{"formula": "palladium cluster containing 6 atoms, supported on silver(111)", "case": "most stable of the structures adsorbed flat", "xc": "r2SCAN+rVV10", "minimum intra-cluster Pd-Pd bond length [angstrom]": 2.68, "shortest distance to a surface Ag atom [angstrom]": 2.68, "Bader net charge on the supported cluster (positive = electron-deficient) [e]": -0.74, "cluster net spin magnetic moment from Hirshfeld analysis [μB]": 0.0, "cluster adhesion energy referenced to the unrelaxed gas-phase cluster in its supported shape (positive means bound) [eV]": 11.99}
{"formula": "Pd5 cluster adsorbed on clean NiAl(110)", "case": "most stable of the structures adsorbed flat", "xc": "r2SCAN+rVV10", "minimum intra-cluster Pd-Pd bond length [angstrom]": 2.76, "shortest distance to a surface Al atom [angstrom]": 2.42, "Bader net charge on the supported cluster (positive = electron-deficient) [e]": -3.92, "cluster net spin magnetic moment from Hirshfeld analysis [μB]": 0.0, "cluster adhesion energy referenced to the unrelaxed gas-phase cluster in its supported shape (positive means bound) [eV]": 14.95}